Simulation summary

## amorphous HfO₂ with 6.7 OH/nm² after Mo(cht)(CO)₃ → Mo(cht)(CO)₂* + CO, reaction Mo(cht)(CO)2* + H2 → Mo(cht)(CO)(H2)* + CO (with further changes of bonds), cell footprint 1.19 nm², gas pressure set to 10 Pa
transition-state theory on rev-vdW-DF2//r²SCAN+rVV10 results
remark: not checked against measurements; a higher saddle may lie on the way; a lower path may exist; one patch of a glass that a learned potential made; the precursor's own reaction is doubtful; the reference surface relaxed to a lower form; the surface rearranged as it relaxed; with estimated vibrations
log10 of the first-order rate constant for reaction of the adsorbed species, in s⁻¹, at 250 °C: -14.3

## Ru (0001), bare, reaction HfCp2Me2 → C12H15Hf* + H* (by C-H scission; HfCp2Me2 = bis(cyclopentadienyl)dimethylhafnium) at a full inhibitor layer of acetylacetone (enol) (bound by Hacac → C5H7O2* + ½ H2; 2.5 per nm²), cell footprint 1.57 nm², gas pressure set to 10 Pa
transition-state theory on optB88-vdW//r²SCAN+rVV10 results
remark: not checked against measurements; the inhibitors move aside, over an unknown barrier; with estimated vibrations
log10 of the first-order rate constant for reaction of the adsorbed species, in s⁻¹, at 250 °C: -3.9